Calculated properties

Crystal  Space group  System  Method  Distance from the B defect atom to the nearest Si site of the perfect lattice [Å]
titanium monosilicide  Pnma, no. 62  rearranged defect that replaces one Ti with B  r2SCAN  0.39